Relaxed structures from a DFT study of interstitial Fe in MgZn3Se4 (P-43m)

They can include metastable forms and reference structures, such as a clean host or a free molecule. Learned potentials proposed many of the starting structures, and made any amorphous part.

A periodic cell (FeMg6Se24Zn18, atomic moments summing to 2.1 μB), relaxed in r2SCAN:
49
Lattice="-5.7376 -5.7376 5.7376 -5.7376 5.7376 5.7376 -5.7376 0 -11.4751" pbc="T T T"
Se -7.194 1.428 -7.196
Zn -8.632 -2.882 -5.763
Zn -8.616 2.849 -5.763
Mg -5.828 -0.079 -5.674
Se -10.03 -4.291 -4.328
Se -4.317 1.425 -4.288
Se -10.02 1.471 -4.283
Se -7.269 -1.522 -4.232
Zn -11.547 -2.838 -2.946
Zn -8.628 0.004 -2.87
Zn -2.897 -0.025 -2.88
Zn -5.751 2.847 -2.875
Zn -11.492 2.859 -2.877
Fe -9.962 -4.226 -1.605
Se -7.199 -4.286 -1.475
Se -4.287 -1.477 -1.464
Se -10.039 -1.439 -1.483
Se -12.966 1.459 -1.488
Se -7.227 1.47 -1.469
Se -10.059 4.267 -1.44
Zn -8.616 -2.854 0.024
Mg -11.502 0.005 -0.004
Mg -5.767 -0.012 -0.005
Zn -8.63 2.861 0.004
Se -12.95 -1.502 1.449
Se -7.233 -1.483 1.472
Se -10.025 1.457 1.468
Se -4.287 1.451 1.466
Se -7.228 4.252 1.472
Zn -14.327 -0.087 2.823
Zn -5.755 -2.885 2.868
Zn -8.631 -0.013 2.868
Zn -2.873 -0.017 2.857
Zn -11.482 2.855 2.873
Zn -5.755 2.852 2.861
Se -4.289 -1.472 4.25
Se -7.232 -4.287 4.251
Se -10.031 -1.484 4.258
Se -7.225 1.455 4.262
Se -4.281 4.248 4.253
Zn -8.643 -2.9 5.712
Mg -11.502 -0.021 5.739
Mg -5.746 -0.005 5.728
Zn -8.629 2.85 5.731
Mg -5.767 5.708 5.719
Se -7.253 -1.471 7.17
Se -10.03 1.456 7.201
Se -7.228 4.246 7.196
Zn -8.631 -0.009 8.6

A periodic cell (FeMg6Se24Zn18, charge +1, atomic moments summing to 2.8 μB), relaxed in r2SCAN:
49
Lattice="-5.7376 -5.7376 5.7376 -5.7376 5.7376 5.7376 -5.7376 0 -11.4751" pbc="T T T"
Se -7.229 1.469 -7.189
Zn -8.623 -2.799 -5.724
Mg -5.746 0.013 -5.726
Zn -8.612 2.846 -5.725
Se -10.052 -4.229 -4.253
Se -7.197 -1.464 -4.26
Se -10.004 1.469 -4.257
Zn -5.73 -2.866 -2.86
Zn -8.591 -0.001 -2.87
Zn -2.884 0.002 -2.857
Zn -11.402 2.948 -2.921
Zn -11.567 -2.796 -2.783
Zn -5.648 2.809 -2.799
Se -7.208 -4.253 -1.474
Se -9.99 -1.473 -1.477
Se -4.283 -1.453 -1.46
Se -12.936 1.483 -1.479
Se -7.209 1.482 -1.474
Se -10.003 4.285 -1.448
Zn -8.597 -2.87 0.005
Fe -14.361 0.017 0.032
Mg -11.395 0.018 0.005
Mg -5.75 0.011 0.01
Mg -0.106 0.019 0.015
Zn -8.598 2.872 0.004
Se -10 -4.268 1.46
Se -12.908 -1.461 1.493
Se -7.217 -1.46 1.469
Se -1.506 -1.471 1.504
Se -9.987 1.491 1.484
Se -4.288 1.492 1.484
Se -7.227 4.296 1.464
Zn -5.845 2.819 2.811
Zn -5.767 -2.855 2.879
Zn -14.348 0.008 2.916
Zn -8.604 -0.004 2.87
Zn -2.904 0.016 2.881
Se -7.246 -4.241 4.272
Se -4.291 -1.455 4.273
Se -10.013 -1.439 4.284
Se -7.229 1.474 4.293
Se -4.316 4.267 4.283
Zn -8.635 -2.853 5.747
Mg -11.49 0.021 5.744
Mg -5.748 0.013 5.748
Zn -8.634 2.882 5.742
Se -7.228 -1.456 7.213
Se -10.034 1.494 7.218
Zn -8.638 0.015 8.566

A periodic cell (FeMg6Se24Zn18, charge +1, atomic moments summing to 2.9 μB), relaxed in r2SCAN:
49
Lattice="-5.7376 -5.7376 5.7376 -5.7376 5.7376 5.7376 -5.7376 0 -11.4751" pbc="T T T"
Se -7.208 1.435 -7.221
Zn -8.609 -2.872 -5.894
Mg -5.732 -0.032 -5.765
Zn -8.608 2.848 -5.776
Se -10.163 -4.239 -4.478
Se -7.232 -1.518 -4.253
Se -10.01 1.466 -4.307
Fe -8.615 -3.435 -2.909
Zn -11.577 -2.883 -2.907
Zn -2.837 0.011 -2.9
Zn -8.592 0.079 -2.898
Zn -5.71 2.844 -2.88
Zn -11.473 2.852 -2.905
Se -9.955 -1.511 -1.531
Se -4.227 -1.446 -1.488
Se -12.921 1.438 -1.51
Se -7.181 1.462 -1.483
Se -10.005 4.223 -1.474
Se -7.042 -4.227 -1.328
Mg -11.466 -0.028 -0.026
Mg -5.718 -0.016 -0.022
Zn -8.584 2.836 -0.016
Zn -8.581 -2.863 0.1
Se -10.017 -4.302 1.441
Se -12.913 -1.521 1.431
Se -9.987 1.429 1.436
Se -4.26 1.465 1.43
Se -7.186 -1.439 1.472
Se -7.214 4.228 1.466
Zn -5.739 -2.881 2.847
Zn -14.323 -0.153 2.848
Zn -2.876 0.004 2.82
Zn -5.725 2.827 2.841
Zn -8.576 0.011 2.871
Zn -11.346 2.863 2.86
Se -7.195 -4.273 4.24
Se -9.975 -1.492 4.221
Se -4.275 -1.448 4.213
Se -4.247 4.233 4.218
Se -7.195 1.468 4.264
Mg -5.831 5.592 5.62
Zn -8.602 -2.888 5.705
Mg -5.743 -0.02 5.716
Zn -8.613 2.85 5.718
Mg -11.386 -0.129 5.801
Se -7.233 -1.462 7.174
Se -10.007 1.469 7.195
Se -7.229 4.232 7.204
Zn -8.619 -0.001 8.574

A periodic cell (FeMg6Se24Zn18, charge +3, net moment 5 μB), relaxed in HSE06:
49
Lattice="-5.7376 -5.7376 5.7376 -5.7376 5.7376 5.7376 -5.7376 0 -11.4751" pbc="T T T"
Se -7.207 1.433 -7.211
Zn -8.617 -2.677 -5.731
Mg -5.745 0.011 -5.709
Zn -8.618 2.715 -5.731
Se -9.993 -4.326 -4.322
Se -7.175 -1.461 -4.253
Se -10.022 1.433 -4.244
Zn -11.329 3.034 -3.007
Zn -8.555 0.003 -2.87
Zn -2.914 0.005 -2.854
Zn -11.642 -2.704 -2.715
Zn -5.539 2.712 -2.69
Se -9.946 -1.506 -1.506
Se -4.297 -1.437 -1.452
Se -7.219 1.498 -1.467
Se -7.181 -4.238 -1.448
Se -15.726 -1.387 -1.383
Se -12.979 1.414 -1.398
Se -10.02 4.273 -1.416
Zn -8.56 -2.858 0.039
Fe -14.355 0.02 0.008
Mg -11.24 0.003 0.002
Mg -5.749 0.017 0.008
Mg -0.261 0.006 0.015
Zn -8.578 2.885 0.035
Se -10.002 -4.262 1.434
Se -12.987 -1.391 1.402
Se -1.552 -1.504 1.524
Se -7.195 -1.437 1.475
Se -9.967 1.506 1.502
Se -4.282 1.495 1.485
Se -7.223 4.33 1.474
Zn -5.959 2.71 2.709
Zn -5.782 -2.859 2.872
Zn -8.584 0.001 2.872
Zn -2.939 0.009 2.887
Zn -11.448 2.878 2.888
Zn -14.339 0.023 3.057
Se -7.27 -4.231 4.253
Se -4.321 -1.453 4.269
Se -10.012 -1.408 4.287
Se -7.231 1.472 4.32
Zn -8.657 -2.855 5.723
Mg -11.488 0.016 5.749
Mg -5.752 0.014 5.729
Zn -8.672 2.878 5.716
Se -7.219 -1.463 7.172
Se -10.055 1.501 7.203
Zn -8.637 0.025 8.434

A periodic cell (FeMg6Se24Zn18, charge +2, net moment 4 μB), relaxed in HSE06:
49
Lattice="-5.7376 -5.7376 5.7376 -5.7376 5.7376 5.7376 -5.7376 0 -11.4751" pbc="T T T"
Se -7.206 1.442 -7.208
Zn -8.62 -2.709 -5.73
Mg -5.743 0.011 -5.711
Zn -8.619 2.742 -5.728
Se -10.023 -4.271 -4.275
Se -7.186 -1.453 -4.249
Se -10.029 1.44 -4.245
Zn -11.385 2.983 -2.956
Zn -5.718 -2.86 -2.852
Zn -8.578 0.005 -2.859
Zn -2.901 0.006 -2.854
Zn -11.587 -2.755 -2.764
Zn -5.613 2.775 -2.753
Se -9.974 -1.482 -1.482
Se -4.291 -1.441 -1.452
Se -7.216 1.49 -1.462
Se -7.188 -4.243 -1.447
Se -15.758 -1.444 -1.436
Se -12.951 1.464 -1.444
Se -10.022 4.273 -1.423
Zn -8.58 -2.857 0.029
Fe -14.354 0.015 0.009
Mg -11.329 0.01 0.008
Mg -5.748 0.016 0.006
Mg -0.169 0.013 0.009
Zn -8.589 2.876 0.027
Se -10.006 -4.261 1.45
Se -1.524 -1.482 1.499
Se -12.955 -1.445 1.455
Se -7.202 -1.44 1.472
Se -9.985 1.494 1.493
Se -4.283 1.487 1.479
Se -7.22 4.314 1.473
Zn -5.883 2.773 2.771
Zn -5.773 -2.856 2.871
Zn -8.595 0.003 2.87
Zn -2.917 0.01 2.876
Zn -14.345 0.019 3.016
Se -7.249 -4.241 4.261
Se -10.015 -1.424 4.283
Se -4.313 -1.444 4.269
Se -7.226 1.475 4.303
Zn -8.645 -2.86 5.728
Mg -11.486 0.013 5.749
Mg -5.757 0.015 5.733
Zn -8.652 2.88 5.725
Se -7.216 -1.465 7.182
Se -10.046 1.496 7.203
Zn -8.634 0.017 8.478

A periodic cell (FeMg6Se24Zn18, charge +1, net moment 3 μB), relaxed in HSE06:
49
Lattice="-5.7376 -5.7376 5.7376 -5.7376 5.7376 5.7376 -5.7376 0 -11.4751" pbc="T T T"
Mg -5.82 0.052 -11.341
Zn -8.606 -0.155 -8.587
Fe -8.595 2.827 -8.073
Se -10.044 -1.51 -7.166
Se -7.055 1.269 -7.213
Zn -8.596 -2.887 -5.728
Mg -11.492 -0.027 -5.712
Mg -5.645 -0.115 -5.581
Zn -8.636 2.838 -5.588
Se -9.966 -4.297 -4.255
Se -7.227 -1.51 -4.224
Se -10.038 1.406 -4.221
Zn -2.873 -0.029 -2.86
Zn -11.374 -2.898 -2.848
Zn -8.598 -0.032 -2.819
Zn -11.484 2.838 -2.832
Zn -5.752 2.833 -2.84
Se -4.283 -1.469 -1.459
Se -7.212 -4.297 -1.433
Se -10.016 -1.476 -1.419
Se -12.945 1.441 -1.445
Se -7.197 1.435 -1.434
Se -10.02 4.234 -1.446
Zn -8.594 -2.884 0.02
Mg -11.5 -0.029 0.032
Mg -5.734 -0.024 0.025
Zn -8.636 2.813 0.003
Se -7.249 4.247 1.441
Se -9.992 -4.266 1.504
Se -12.952 -1.488 1.508
Se -7.201 -1.474 1.481
Se -10.035 1.439 1.485
Se -4.228 1.473 1.505
Zn -5.749 -2.89 2.863
Zn -14.346 -0.029 2.924
Zn -8.629 -0.028 2.861
Zn -11.487 2.83 2.905
Zn -5.857 2.849 2.855
Se -7.194 -4.308 4.27
Se -10.037 -1.472 4.274
Se -7.215 1.411 4.282
Zn -8.616 -2.89 5.642
Zn -8.626 2.842 5.692
Mg -11.495 -0.031 5.754
Se -7.25 -1.525 7.247
Se -10.036 1.478 7.168
Se -7.221 4.186 7.197
Zn -8.644 0.099 8.594
Se -10.17 -1.341 9.975

A periodic cell (FeMg6Se24Zn18, net moment 2 μB), relaxed in HSE06:
49
Lattice="-5.7376 -5.7376 5.7376 -5.7376 5.7376 5.7376 -5.7376 0 -11.4751" pbc="T T T"
Se -7.256 1.428 -7.254
Zn -8.628 -2.912 -5.884
Mg -5.659 0.101 -5.811
Zn -8.619 2.834 -5.765
Mg -11.44 -0.009 -5.725
Se -7.169 -1.479 -4.538
Se -9.993 -4.264 -4.286
Se -12.902 4.266 -4.269
Se -9.955 1.423 -4.246
Zn -11.588 -2.903 -2.929
Zn -2.82 0.041 -2.892
Zn -11.465 2.822 -2.894
Zn -5.681 -2.751 -2.795
Zn -8.471 0.069 -2.782
Fe -8.161 -2.381 -2.569
Se -10.177 -1.508 -1.472
Se -12.942 1.403 -1.534
Se -10.04 4.24 -1.481
Se -4.147 -1.428 -1.447
Se -7.155 1.614 -1.444
Mg -5.807 -0.062 -0.119
Zn -8.532 -2.784 -0.004
Mg -11.476 0.072 0.044
Zn -8.61 2.92 0.028
Se -9.957 -4.226 1.446
Se -12.936 -1.484 1.398
Se -4.316 1.418 1.392
Se -7.189 -1.425 1.5
Se -10.008 1.52 1.507
Se -7.175 4.291 1.472
Zn -5.738 -2.868 2.846
Zn -11.439 -2.817 2.824
Zn -14.374 -0.113 2.818
Zn -2.906 -0.023 2.803
Zn -5.717 2.841 2.833
Zn -8.589 0.044 2.881
Se -4.297 -1.463 4.224
Se -9.989 -1.44 4.244
Se -7.173 -4.259 4.266
Se -12.978 1.326 4.253
Se -7.154 1.464 4.281
Se -4.275 4.25 4.253
Zn -8.644 -2.902 5.696
Zn -8.542 2.864 5.742
Mg -11.429 -0.019 5.751
Se -7.241 -1.48 7.13
Se -9.993 1.482 7.185
Zn -8.624 -0.043 8.562
Mg -11.465 -0.012 11.453

A periodic cell (FeMg6Se24Zn18, charge -2, net moment 2 μB), relaxed in HSE06 with forces of up to 0.15 eV/Å left:
49
Lattice="-5.7376 -5.7376 5.7376 -5.7376 5.7376 5.7376 -5.7376 0 -11.4751" pbc="T T T"
Se -7.296 1.372 -7.261
Zn -8.606 -2.988 -5.904
Mg -5.734 0.049 -5.752
Zn -8.605 2.821 -5.782
Mg -11.382 -0.032 -5.663
Se -7.174 -1.626 -4.573
Se -10.028 -4.307 -4.328
Se -9.893 1.435 -4.203
Se -12.892 4.274 -4.219
Zn -11.65 -2.961 -2.957
Zn -2.826 0.102 -2.868
Zn -11.433 2.819 -2.874
Zn -5.674 -2.701 -2.74
Zn -8.296 0.2 -2.63
Fe -8.026 -2.145 -2.292
Se -10.299 -1.568 -1.57
Se -12.935 1.356 -1.589
Se -10.052 4.268 -1.467
Se -4.056 -1.384 -1.396
Se -7.007 1.859 -1.318
Mg -6.436 -0.634 -0.703
Zn -8.449 -2.674 0.029
Mg -11.418 0.048 -0.018
Zn -8.604 3.009 0.087
Se -12.925 -1.475 1.34
Se -4.416 1.324 1.304
Se -9.952 -4.207 1.417
Se -9.984 1.531 1.507
Se -7.15 4.345 1.544
Se -7.137 -1.348 1.675
Zn -11.375 -2.723 2.793
Zn -14.384 -0.137 2.774
Zn -2.991 0.015 2.758
Zn -5.654 2.791 2.783
Zn -5.719 -2.859 2.895
Zn -8.538 0.142 2.95
Se -12.988 1.263 4.141
Se -4.26 4.24 4.229
Se -7.166 -4.241 4.304
Se -4.265 -1.478 4.257
Se -9.939 -1.379 4.256
Se -7.074 1.506 4.362
Zn -8.734 -2.955 5.728
Mg -11.498 -0.008 5.69
Mg -5.743 5.685 5.701
Zn -8.516 2.885 5.781
Se -7.274 -1.514 7.083
Se -10.025 1.479 7.164
Zn -8.627 -0.064 8.507

A periodic cell (FeMg6Se24Zn18, charge -4, net moment 2 μB), relaxed in HSE06:
49
Lattice="-5.7376 -5.7376 5.7376 -5.7376 5.7376 5.7376 -5.7376 0 -11.4751" pbc="T T T"
Se -7.14 -1.348 -9.99
Se -9.905 -1.353 -7.261
Se -7.285 1.431 -7.23
Zn -8.628 2.877 -5.789
Mg -11.451 -0.12 -5.732
Mg -5.865 -0.081 -5.723
Se -10.567 -3.539 -4.894
Se -10.086 1.557 -4.339
Se -7.306 -1.312 -4.165
Se -4.375 1.359 -4.217
Zn -8.612 0.226 -2.861
Zn -11.507 2.88 -2.859
Fe -8.573 -3.336 -2.821
Zn -2.846 0.044 -2.82
Zn -10.88 -3.762 -2.472
Se -9.947 -1.305 -1.574
Se -4.173 -1.411 -1.488
Se -12.872 1.37 -1.505
Se -7.129 1.554 -1.396
Se -10.041 4.168 -1.398
Se -6.654 -3.532 -0.868
Zn -9.095 -3.696 -0.543
Mg -11.38 -0.07 -0.003
Mg -5.758 -0.133 -0.019
Zn -8.577 2.876 0.052
Zn -13.884 1.93 0.625
Se -4.335 1.564 1.338
Se -12.939 -1.554 1.422
Se -7.309 -1.365 1.509
Se -9.907 1.42 1.484
Se -7.166 4.35 1.455
Zn -12.023 2.028 2.439
Zn -2.989 0.1 2.759
Zn -11.461 -2.843 2.862
Zn -5.731 -2.57 2.862
Zn -14.386 0.073 2.896
Zn -5.73 2.896 2.86
Zn -8.47 0.09 2.976
Se -7.245 -4.111 4.151
Se -10.073 -1.339 4.244
Se -7.133 1.57 4.381
Mg -5.814 -5.59 5.646
Zn -8.614 -2.721 5.689
Mg -11.41 0.158 5.81
Zn -8.598 3.014 5.768
Se -7.296 -1.41 7.205
Se -9.964 1.624 7.305
Zn -8.617 0.045 8.543
Se -10.039 -1.389 10.007

A periodic cell (FeMg6Se24Zn18, charge -3, net moment 1 μB), relaxed in HSE06 with forces of up to 0.11 eV/Å left:
49
Lattice="-5.7376 -5.7376 5.7376 -5.7376 5.7376 5.7376 -5.7376 0 -11.4751" pbc="T T T"
Se -7.183 -1.377 -9.982
Se -9.92 -1.364 -7.231
Se -7.235 1.427 -7.191
Zn -8.613 2.905 -5.78
Mg -5.88 -0.162 -5.727
Se -10.58 -3.672 -4.915
Se -4.43 1.355 -4.27
Se -10.084 1.573 -4.341
Se -7.336 -1.352 -4.135
Zn -8.614 0.284 -2.871
Zn -11.497 2.91 -2.853
Fe -8.553 -3.117 -2.804
Zn -2.902 0.041 -2.836
Zn -10.889 -3.699 -2.521
Se -9.918 -1.34 -1.628
Se -4.232 -1.43 -1.508
Se -9.989 4.254 -1.461
Se -12.818 1.375 -1.44
Se -7.134 1.562 -1.404
Se -6.652 -3.658 -0.831
Zn -9.061 -3.71 -0.547
Mg -11.351 -0.156 -0.015
Mg -5.741 -0.097 -0.002
Zn -8.595 2.906 0.026
Zn -13.915 1.984 0.632
Se -9.955 1.416 1.438
Se -4.306 1.561 1.359
Se -12.974 -1.482 1.465
Se -7.308 -1.376 1.477
Se -7.197 4.322 1.478
Zn -11.987 2.09 2.514
Zn -2.982 0.092 2.8
Zn -11.469 -2.815 2.861
Zn -5.739 -2.579 2.862
Zn -8.481 0.086 2.936
Zn -14.35 0.249 2.876
Zn -5.732 2.873 2.861
Se -7.267 -4.134 4.128
Se -10.038 -1.364 4.238
Se -7.167 1.567 4.364
Mg -5.875 -5.691 5.589
Zn -8.575 -2.734 5.704
Mg -5.737 -0.088 5.732
Zn -8.644 2.998 5.759
Mg -11.354 0.057 5.874
Se -7.252 -1.42 7.227
Se -9.954 1.602 7.332
Zn -8.569 0.05 8.568
Se -10.016 -1.412 9.984

A periodic cell (FeMg6Se24Zn18, charge -3, net moment 3 μB), relaxed in HSE06:
49
Lattice="-5.7376 -5.7376 5.7376 -5.7376 5.7376 5.7376 -5.7376 0 -11.4751" pbc="T T T"
Se -7.197 -1.371 -9.989
Se -9.93 -1.402 -7.219
Se -7.295 1.43 -7.204
Zn -8.629 2.915 -5.78
Mg -5.84 -0.075 -5.743
Se -10.501 -3.719 -4.821
Se -10.092 1.587 -4.351
Se -7.31 -1.276 -4.165
Se -4.394 1.372 -4.21
Zn -8.613 0.319 -2.876
Zn -11.497 2.924 -2.871
Fe -8.577 -3.144 -2.83
Zn -2.889 0.026 -2.793
Zn -10.919 -3.701 -2.419
Se -9.928 -1.267 -1.596
Se -4.249 -1.448 -1.499
Se -12.841 1.391 -1.503
Se -9.993 4.255 -1.464
Se -7.129 1.579 -1.396
Se -6.721 -3.727 -0.904
Zn -9.143 -3.718 -0.543
Mg -11.385 -0.073 0
Mg -5.747 -0.097 0.002
Zn -8.587 2.915 0.027
Zn -13.822 1.983 0.602
Se -4.318 1.554 1.365
Se -12.964 -1.49 1.458
Se -7.296 -1.41 1.468
Se -9.913 1.427 1.453
Se -7.196 4.333 1.487
Zn -11.984 2.092 2.431
Zn -3.016 0.065 2.803
Zn -11.464 -2.808 2.876
Zn -5.739 -2.603 2.862
Zn -8.455 0.063 2.928
Zn -14.345 0.189 2.863
Zn -5.735 2.878 2.865
Se -7.247 -4.149 4.163
Se -10.019 -1.365 4.245
Se -7.161 1.556 4.36
Mg -5.85 -5.683 5.622
Zn -8.575 -2.747 5.713
Mg -5.735 -0.093 5.729
Zn -8.642 2.989 5.75
Mg -11.363 0.048 5.857
Se -7.238 -1.441 7.223
Se -9.965 1.59 7.304
Zn -8.579 0.035 8.531
Se -10.021 -1.396 9.98

A periodic cell (FeMg6Se24Zn18, charge -1, net moment 3 μB), relaxed in HSE06:
49
Lattice="-5.7376 -5.7376 5.7376 -5.7376 5.7376 5.7376 -5.7376 0 -11.4751" pbc="T T T"
Se -7.285 1.4 -7.267
Zn -8.613 -2.934 -5.892
Mg -5.696 0.091 -5.794
Zn -8.614 2.825 -5.78
Mg -11.417 -0.022 -5.694
Se -7.162 -1.543 -4.541
Se -10 -4.274 -4.303
Se -9.917 1.419 -4.218
Se -12.885 4.284 -4.235
Zn -11.637 -2.934 -2.958
Zn -2.8 0.092 -2.873
Zn -11.442 2.826 -2.885
Zn -5.606 -2.715 -2.764
Zn -8.379 0.143 -2.683
Fe -8.041 -2.259 -2.336
Se -12.936 1.395 -1.557
Se -10.269 -1.538 -1.528
Se -10.046 4.259 -1.468
Se -4.066 -1.385 -1.41
Se -7.078 1.773 -1.39
Mg -6.408 -0.624 -0.695
Mg -11.458 0.071 0.017
Zn -8.485 -2.692 0.081
Zn -8.594 2.987 0.066
Se -4.422 1.32 1.292
Se -9.952 -4.212 1.433
Se -12.934 -1.479 1.361
Se -9.979 1.523 1.5
Se -7.154 4.324 1.522
Se -7.148 -1.372 1.64
Zn -2.977 0.03 2.742
Zn -11.393 -2.744 2.809
Zn -14.382 -0.135 2.791
Zn -5.65 2.787 2.777
Zn -5.708 -2.865 2.895
Zn -8.553 0.113 2.946
Se -4.265 -1.455 4.246
Se -12.976 1.277 4.192
Se -4.265 4.239 4.234
Se -7.16 -4.237 4.303
Se -9.952 -1.403 4.258
Se -7.1 1.506 4.331
Zn -8.722 -2.958 5.743
Mg -11.45 -0.019 5.735
Mg -5.722 5.706 5.707
Zn -8.512 2.884 5.778
Se -7.271 -1.497 7.102
Se -10.001 1.488 7.181
Zn -8.62 -0.052 8.543

A periodic cell (FeMg6Se24Zn18, charge +3, net moment 5 μB), relaxed in DD-RSH-CAM:
49
Lattice="-5.7376 -5.7376 5.7376 -5.7376 5.7376 5.7376 -5.7376 0 -11.4751" pbc="T T T"
Se -7.194 1.419 -7.213
Zn -8.617 -2.657 -5.731
Mg -5.742 0.011 -5.707
Zn -8.618 2.691 -5.731
Se -10.009 -4.326 -4.319
Se -7.163 -1.452 -4.254
Se -10.036 1.418 -4.242
Zn -11.334 3.03 -3.005
Zn -8.552 0.006 -2.867
Zn -2.916 0.01 -2.858
Zn -11.636 -2.709 -2.717
Zn -5.543 2.712 -2.69
Se -9.946 -1.502 -1.5
Se -7.214 1.49 -1.455
Se -7.169 -4.239 -1.438
Se -15.742 -1.393 -1.387
Se -4.301 -1.425 -1.446
Se -12.963 1.414 -1.401
Se -10.032 4.271 -1.404
Zn -8.557 -2.858 0.041
Fe -14.355 0.017 0.008
Mg -11.226 0.002 0.005
Mg -5.749 0.016 0.008
Mg -0.275 0.005 0.013
Zn -8.575 2.887 0.038
Se -10.01 -4.262 1.426
Se -12.97 -1.398 1.406
Se -1.552 -1.5 1.518
Se -7.191 -1.426 1.469
Se -9.969 1.503 1.5
Se -4.287 1.487 1.473
Se -7.215 4.338 1.471
Zn -5.955 2.711 2.709
Zn -5.787 -2.856 2.868
Zn -8.582 0.005 2.877
Zn -2.942 0.012 2.883
Zn -11.443 2.881 2.892
Zn -14.339 0.023 3.078
Se -7.268 -4.234 4.255
Se -10.021 -1.399 4.289
Se -4.333 -1.443 4.27
Se -7.223 1.472 4.327
Zn -8.66 -2.853 5.72
Mg -11.488 0.015 5.749
Mg -5.755 0.014 5.727
Zn -8.676 2.879 5.714
Se -7.206 -1.466 7.161
Se -10.067 1.5 7.193
Zn -8.637 0.024 8.413

A periodic cell (FeMg6Se24Zn18, charge +2, net moment 4 μB), relaxed in DD-RSH-CAM:
49
Lattice="-5.7376 -5.7376 5.7376 -5.7376 5.7376 5.7376 -5.7376 0 -11.4751" pbc="T T T"
Se -7.197 1.43 -7.205
Zn -8.619 -2.701 -5.73
Mg -5.742 0.011 -5.709
Zn -8.619 2.73 -5.727
Se -10.042 -4.267 -4.265
Se -7.177 -1.446 -4.252
Se -10.038 1.428 -4.248
Zn -11.385 2.983 -2.959
Zn -5.714 -2.858 -2.85
Zn -8.576 0.007 -2.857
Zn -2.902 0.009 -2.857
Zn -11.586 -2.755 -2.76
Zn -5.613 2.773 -2.749
Se -9.976 -1.476 -1.474
Se -12.931 1.468 -1.454
Se -7.21 1.482 -1.452
Se -7.177 -4.245 -1.438
Se -4.296 -1.432 -1.446
Se -10.032 4.273 -1.413
Zn -8.579 -2.857 0.03
Fe -14.354 0.014 0.009
Mg -11.322 0.01 0.011
Mg -5.749 0.015 0.006
Mg -0.177 0.013 0.007
Zn -8.587 2.877 0.029
Se -10.012 -4.264 1.444
Se -12.935 -1.454 1.466
Se -1.521 -1.476 1.491
Se -7.197 -1.432 1.465
Se -9.988 1.49 1.489
Se -4.288 1.48 1.468
Se -7.215 4.322 1.467
Zn -5.884 2.771 2.767
Zn -5.776 -2.854 2.869
Zn -8.594 0.006 2.873
Zn -2.919 0.012 2.874
Zn -14.345 0.019 3.033
Se -7.245 -4.244 4.264
Se -10.021 -1.416 4.288
Se -4.322 -1.436 4.271
Se -7.22 1.472 4.309
Se -4.302 4.284 4.291
Zn -8.647 -2.86 5.726
Mg -11.486 0.012 5.749
Mg -5.758 0.015 5.731
Zn -8.654 2.881 5.724
Se -7.205 -1.465 7.172
Se -10.057 1.494 7.193
Zn -8.634 0.018 8.462

A periodic cell (FeMg6Se24Zn18, charge +1, net moment 3 μB), relaxed in DD-RSH-CAM with forces of up to 0.13 eV/Å left:
49
Lattice="-5.7376 -5.7376 5.7376 -5.7376 5.7376 5.7376 -5.7376 0 -11.4751" pbc="T T T"
Mg -5.828 0.059 -11.352
Zn -8.599 -0.189 -8.605
Fe -8.607 2.84 -8.062
Se -7.015 1.243 -7.268
Se -10.046 -1.507 -7.153
Zn -8.581 -2.886 -5.732
Mg -11.487 -0.026 -5.707
Mg -5.651 -0.107 -5.599
Zn -8.63 2.83 -5.563
Se -9.948 -4.318 -4.282
Se -12.967 -1.517 -4.21
Se -7.217 -1.497 -4.235
Se -10.038 1.387 -4.21
Zn -11.316 -2.912 -2.862
Zn -2.879 -0.017 -2.857
Zn -8.589 -0.036 -2.809
Zn -11.478 2.834 -2.834
Zn -5.743 2.836 -2.831
Se -4.292 -1.461 -1.457
Se -7.206 -4.293 -1.43
Se -10.012 -1.472 -1.405
Se -12.936 1.436 -1.441
Se -7.183 1.428 -1.423
Se -10.025 4.237 -1.446
Zn -8.592 -2.886 0.028
Mg -11.504 -0.033 0.034
Mg -5.731 -0.025 0.031
Zn -8.641 2.806 -0.007
Se -7.268 4.261 1.426
Se -10.002 -4.268 1.497
Se -12.936 -1.483 1.519
Se -7.195 -1.469 1.481
Se -10.041 1.431 1.479
Se -4.246 1.464 1.523
Zn -5.905 2.857 2.849
Zn -5.758 -2.89 2.876
Zn -14.338 -0.029 2.93
Zn -8.636 -0.035 2.862
Zn -11.486 2.834 2.9
Se -7.208 -4.296 4.286
Se -10.038 -1.468 4.295
Se -7.221 1.394 4.29
Zn -8.621 -2.88 5.678
Zn -8.634 2.838 5.683
Mg -11.501 -0.028 5.751
Se -10.055 1.484 7.158
Se -7.204 4.174 7.175
Zn -8.654 0.128 8.587
Se -10.215 -1.312 9.946

A periodic cell (FeMg6Se24Zn18, net moment 2 μB), relaxed in DD-RSH-CAM:
49
Lattice="-5.7376 -5.7376 5.7376 -5.7376 5.7376 5.7376 -5.7376 0 -11.4751" pbc="T T T"
Se -7.258 1.414 -7.265
Zn -8.604 -2.886 -5.92
Mg -5.663 0.108 -5.821
Zn -8.627 2.818 -5.781
Mg -11.435 -0.016 -5.714
Se -7.153 -1.463 -4.549
Se -12.874 4.291 -4.274
Se -9.944 -4.218 -4.248
Se -9.952 1.408 -4.249
Zn -11.628 -2.88 -2.927
Zn -2.804 0.052 -2.889
Zn -11.462 2.813 -2.901
Zn -5.677 -2.731 -2.78
Zn -8.452 0.054 -2.767
Fe -8.219 -2.464 -2.539
Se -10.234 -1.473 -1.469
Se -12.943 1.394 -1.542
Se -10.056 4.24 -1.477
Se -4.14 -1.412 -1.441
Se -7.154 1.629 -1.448
Mg -5.858 -0.099 -0.16
Zn -8.526 -2.771 0.015
Mg -17.154 0.02 0.014
Zn -8.612 2.938 0.036
Mg -11.492 0.099 0.055
Se -9.96 -4.238 1.438
Se -12.934 -1.494 1.366
Se -4.35 1.395 1.362
Se -7.194 -1.413 1.518
Se -10.01 1.527 1.505
Se -7.162 4.292 1.482
Zn -5.742 -2.872 2.847
Zn -11.43 -2.804 2.808
Zn -14.353 -0.163 2.828
Zn -2.92 -0.02 2.78
Zn -5.71 2.829 2.836
Zn -8.588 0.069 2.897
Se -4.307 -1.451 4.221
Se -9.982 -1.44 4.241
Se -7.147 -4.273 4.288
Se -12.948 1.265 4.256
Se -7.14 1.464 4.305
Se -4.283 4.263 4.259
Zn -8.658 -2.926 5.689
Mg -11.415 -0.043 5.757
Zn -8.526 2.879 5.75
Se -7.26 -1.477 7.106
Se -10.002 1.488 7.167
Zn -8.636 -0.046 8.55
